Within DFT (LDA), InGaAl₂Sb₄ in P4̄m2 is found to have an electron band mass of 0.03 mₑ.
Pb₂CdI₆ in P3̄1m was studied in rev-vdW-DF2 (remark: doubtful), where its electron band mass equals 0.62 mₑ.
Within r2SCAN+SOC, RbTlPdF₃Br in Pm (remark: doubtful) is found to have an electron band mass of 1.41 mₑ.
ordered Cd₀.₂₅Zn₀.₇₅O in P4̄m2 was studied in DFT-r2SCAN, where its electron band mass equals 0.13 mₑ.
Pb₂SBr₂ in R3̄m was studied in DFT (LDA), where its electron band mass equals 0.28 mₑ.
Fr₂NbSeI₃Cl₂ in Cm was studied in DFT-r2SCAN, where its electron band mass equals 1.38 mₑ.
HfTi₂FeOs₂Al₆ in Imm2 was studied in AM05 (remark: doubtful), where its electron band mass equals 0.37 mₑ.
MgWS4 in C2/c was studied in DFT-r2SCAN, where its electron band mass equals 0.83 mₑ.
MgCd₂ZnSe₄ in R3m was studied in SCAN+rVV10, where its electron band mass equals 0.12 mₑ.
Within rev-vdW-DF2, Na₂HgSnSe₄ in I4̄ is found to have an electron band mass of 0.18 mₑ.
Within DFT-PBEsol, Cd6SeTe5 in R3 is found to have an electron band mass of 0.06 mₑ.
Within DFT (LDA), Ga₃Al₄N₇ in R3m is found to have an electron band mass of 0.26 mₑ.
Within r2SCAN+rVV10, PbB₂HfO₆ in R3̄ is found to have an electron band mass of 0.69 mₑ.
CdZn3SeS2Te in Cm was studied in DFT-PBEsol, where its electron band mass equals 0.10 mₑ.
SrInP in P3m1 was studied in HLE17 (remark: doubtful), where its electron band mass equals 0.18 mₑ.
FrLaO₂ in P6₃/mmc was studied in DFT-HSE06, where its electron band mass equals 0.46 mₑ.
MgGaScSe₂Te₂ in C2 was studied in DFT-PBEsol, where its electron band mass equals 0.51 mₑ.
Bi₄Se₃STe₂ in Pm was studied in DFT (LDA), where its electron band mass equals 0.13 mₑ.
MgZn3TeS2Se in Amm2 was studied in r2SCAN+rVV10, where its electron band mass equals 0.17 mₑ.
Within DFT-PBEsol, SrLaPS in R3m is found to have an electron band mass of 0.34 mₑ.
Within TASK, SrV₂PdO₈ in P3̄ (remark: doubtful) is found to have an electron band mass of 3.16 mₑ.
Li₄AgAu₃O₄ in C2/m was studied in DFT-PBEsol, where its electron band mass equals 0.48 mₑ.
K₃AlP₂ in Ibam was studied in DFT-PBEsol, where its electron band mass equals 0.21 mₑ.
AgInC4P2N2 in Cmm2 was studied in DFT-PBEsol, where its electron band mass equals 1.44 mₑ.